DFT results

NpZr2F11 (Ibam, orthorhombic) | r2SCAN+U | Np 6d electron count per atom (filled states): 0.9 | band center ε_6d − E_VBM of occupied Np states: -6.67 eV | Np 5f electron count per atom (filled states): 4.1 | band center ε_5f − E_VBM of occupied Np states: -0.14 eV | Zr 4d electron count per atom (filled states): 1.4 | band center ε_4d − E_VBM of occupied Zr states: -7.26 eV
BaTiO3 (barium titanate) (C2/c, monoclinic) | DFT-r2SCAN | Ba 5p electron count per atom (filled states): 6.0 | band center ε_5p − E_VBM of occupied Ba states: -10.03 eV | Ti 3d electron count per atom (filled states): 2.1 | band center ε_3d − E_VBM of occupied Ti states: -2.08 eV | O 2p electron count per atom (filled states): 5.0 | band center ε_2p − E_VBM of occupied O states: -1.44 eV
SrYNiSe3 (C2/m, monoclinic) | DFT-r2SCAN | Y 4d electron count per atom (filled states): 2.0 | Ni 3d electron count per atom (filled states): 8.8 | barycentre of the filled part of the Ni 3d band referenced to the Fermi energy: -1.90 eV | Se 4p electron count per atom (filled states): 4.9 | barycentre of the filled part of the Se 4p band referenced to the Fermi energy: -3.56 eV
Sc2Ni12Ge7 (P-6, hexagonal) | DFT-r2SCAN | Ge 4p electron count per atom (filled states): 3.2 | barycentre of the filled part of the Ge 4p band referenced to the Fermi energy: -4.16 eV